formula, space group, case, theory, remark, surface energy γ [J/m^2]
AcOH, R-3m, "(10-10) surface, 7.2 Å film", r²SCAN, doubtful: it includes the strain energy of another functional's geometry, 1.08